formula; case; method; remark; result
the reaction TiF* + H* → Ti* + HF* on Al-terminated γ-TiAl(110); -; r²SCAN+rVV10//rev-vdW-DF2; "the same calculation in rev-vdW-DF2 missed its lab check; the energy of spin polarization is rev-vdW-DF2's; the saddle is only one stage's, and another may be higher; DFT didn't follow the whole path; the slab's lower magnetic state isn't used; the top lies below the separated reactants or products"; energy barrier measured from the isolated adsorbed reactants 2.68 eV
gas-phase dissociative ionization e⁻ + SnMe2(OH)2 → SnMe2(OH) + OH⁺ + 2 e⁻; -; B2GP-PLYP-D3(BJ)//ωB97X-D3(BJ); not checked against measurements; Eth (thermochemical, 0 K) 16.96 eV
amorphous In-Ga-Zn-O (In:Ga:Zn = 1:2:1); "O atom (bonded to 2 Ga and 2 Zn; to 2 Ga and 1 Zn without the defect; 3.64 Å from the defect) at an O vacancy holding one H (charge -1; as H on metal; the missing O was bonded to 1 In, 1 Ga and 1 Zn; nearest metals In at 2.0 Å, Zn at 2.1 Å, Ga at 2.6 Å, Ga at 3.2 Å and Zn at 3.5 Å)"; r2SCAN; "not checked against measurements; a learned potential made the glass; metals trap two of the electrons, and in HSE06 such forms are almost never as stable as charge +1; includes a lasting rearrangement of the glass; without the cell's charged background, about 0.2 eV higher per unit of positive charge; with the core hole its sign may differ"; "O 1s binding energy shift without final-state effects, relative to the O average in the defect-free film 0.35 eV; ΔEB(O 1s, initial state) with respect to the same site in the defect-free cell 0.27 eV"
O at the Cu(111)/TiN(111) coincidence interface with Ti-terminated TiN; area per solute 0.66 nm², supercell with 4:3 surface cells, rotation angle 30°, in-plane strains in TiN of -2.4% and -2.4%; PBEsol; "the same calculation in r2SCAN missed its lab check; an idealized interface, with no sites tried inside the TiN; the conductor would break within itself first"; change in Griffith work of interfacial separation per solute atom (Rice-Wang, negative if embrittling), solute on the TiN fracture surface -2.71 eV
the reaction SiCl3OC(CH3)(CHC(CH3)(O))* → acac* + SiCl3* on Co/Si-terminated CoSi(100); acac: acetylacetonate; harmonic transition-state theory on rev-vdW-DF2; "this method missed its lab check on barriers; only an estimate, as no saddle converged"; "log10 of the reverse reaction rate per site in s⁻¹ at unit coverages and 300 °C 1.8; common logarithm of the reaction probability per molecule striking the surface from the gas at 300 °C 0.0"
polar orthorhombic (Pca21) ZrO2 with Sm on 12.5% of the cation sites and compensating vacancies on 3.12% of the O sites; stress-free, one quasi-random Zr28Sm4O62 cell, uniform polarization reversal through the tetragonal structure; r²SCAN+rVV10; "not checked against measurements; a more distorted form of the stress-free polar phase is lower; the tetragonal structure is distorted; the reversed state isn't stable"; ΔE‡ to reach the t phase 5.2 meV per formula unit
amorphous In-Ga-Zn-O (In:Ga:Zn = 10:1:1); "O atom (bonded to 3 In and 1 Ga; 2.68 Å from the defect) at interstitial H (charge -1; as H on metal; nearest metals In at 1.8 Å, In at 2.0 Å, Ga at 3.2 Å, In at 3.3 Å and Zn at 3.5 Å)"; r2SCAN; "not checked against measurements; a learned potential made the glass; usually not the lowest form at this charge; without the cell's charged background, about 0.2 eV higher per unit of positive charge; with the core hole its sign may differ"; "O 1s binding energy shift without final-state effects, relative to the O average in the defect-free film -0.11 eV; ΔEB(O 1s, initial state) with respect to the same site in the defect-free cell -0.28 eV"
gaseous BCl(OMe); name: chloro(methoxo)boron; binary-encounter-Bethe (BEB) theory on Hartree-Fock orbitals with an ωB97M-V threshold; not checked against measurements; "total electron-impact ionization cross section at 70 eV 8.86 Å²; total electron-impact ionization cross section at 100 eV 8.72 Å²; total electron-impact ionization cross section at 200 eV 7.01 Å²; total electron-impact ionization cross section at 500 eV 4.15 Å²; total electron-impact ionization cross section at 1000 eV 2.52 Å²"